First-principles data

Compound & Space group & Case & Functional & Remark & Result \\
\hline
diamond cubic Si & Fd-3m & S on Si's site next to interstitial Cl, charge 0, spin 1/2, about Cs symmetry & DD-PBE0 on HSE06 geometries & - & net spin on all the Cl atoms 0.03 electrons; net spin on all the S atoms 0.02 electrons; net spin on all the Si atoms 0.95 electrons \\
rearranged form of amorphous SiO2 with OH & - & recoil ejection of OH from the surface, kick along the outward normal to the group OH as a whole, which has 1 O-Si bond to the surface and whose O lies 0.31 Å below the highest atom, 1.45 nm² cell at 0 K, one trajectory after a recoil of 7.304 eV & r2SCAN molecular dynamics & a learned potential made the glass & greatest force pulling the OH back 4.80 eV/Å; rise of the OH at the greatest force 0.53 Å; angle of its flight from the normal (as the OH comes clear) 32 degrees; kinetic energy of its lateral motion (as the OH comes clear) 0.19 eV; kinetic energy of its rotation and vibration (as the OH comes clear) 0.00 eV; kinetic energy of the slab (as the OH comes clear) 0.38 eV \\
amorphous InGaZnO$_{4}$ cooled from the melt at 270 K/ps & - & O atom (bonded to 2 In and 1 Zn; 2.67 Å from the defect) at interstitial H (charge -1; as H on metal; nearest metals Zn at 1.7 Å, In at 1.8 Å, Ga at 3.0 Å, Zn at 3.0 Å and Ga at 3.5 Å) & r²SCAN & such values missed their lab check; a learned potential made the glass; usually not the lowest form at this charge & quadrupole coupling C_Q of ¹⁷O 5.30 MHz; field-gradient asymmetry η 0.42 \\
clean Ru(0001) surface & - & (cyclopentadienyl)trimethoxohafnium adsorbed on a full inhibitor layer of acetylacetone (enol) (bound by Hacac → C5H7O2* + ½ H2; 2.5 per nm²), less one molecule per cell,, 1.57 nm² of surface per supercell & transition-state theory on r2SCAN+rVV10 & not checked against measurements; with estimated vibrations & Arrhenius activation energy of molecular desorption (250 °C) 1.29 eV; log10 of the prefactor of molecular desorption in s⁻¹ (250 °C) 23.1; log10 of the rate constant of molecular desorption in s⁻¹ (150 °C) 7.6; log10 of the rate constant of molecular desorption in s⁻¹ (250 °C) 10.6; log10 of the rate constant of molecular desorption in s⁻¹ (350 °C) 12.6 \\
chlorinated m-HfO$_{2}$(-111), Cl areal density 9.2 × 10¹⁴ cm⁻² & - & ligand transfer Cl* + HCOOH → HCOO* + HCl, which hands HCOO to a top Hf atom (originally bonded to 4 O and 3 Cl), periodic surface cell, 1.31 nm² in area & r2SCAN+rVV10 & includes the strain of a crowded layer & Bader charge of the reacting Hf atom at the transition state 2.68 e; Bader charge of the reacting Cl atom at the transition state -0.68 e; Bader charge of the reacting H atom at the transition state 0.58 e \\
SiF on Rh(111) & - & slab area 1.01 × 10⁻¹⁴ cm² per cell & rev-vdW-DF2 & the surface itself rearranges; at best metastable in rev-vdW-DF2 & mean formation energy per adsorbate (15.9 per nm², against HF(g), SiH4(g) and H2(g)) -1.81 eV \\
*H$_{2}$O + *Cl → *HCl + *OH on Mo(111) & - & - & harmonic transition-state theory on optB88-vdW//rev-vdW-DF2 & the same calculation in rev-vdW-DF2 missed its lab check on barriers; freeing the products takes more than this barrier; a lower minimum lies just before the saddle; only an estimate, as no saddle converged; a reactant or product has no intact minimum & log10 of the forward rate constant in s⁻¹ (200 °C, per site at unit coverages) -0.3; log10 of the forward rate constant in s⁻¹ (300 °C, per site at unit coverages) 2.2; log10 of the forward rate constant in s⁻¹ (400 °C, per site at unit coverages) 3.9 \\
the gas-phase dissociation ZrF4(NMe3)⁻ → ZrF3(NMe3) + F⁻ & - & - & ωB97M-V//ωB97X-D3(BJ) & not checked against measurements; the ion is at best metastable; a dipole-bound anion wouldn't show in this basis & dissociation energy at 0 K 3.30 eV \\
polar Ab Bc configuration of parallel bilayer BN & - & biaxial strain of +2%, stacking sequence read from the bottom up, capital letters denote anions & HSE06 on r2SCAN+rVV10 geometries & not checked against measurements & calculated band gap 5.70 eV \\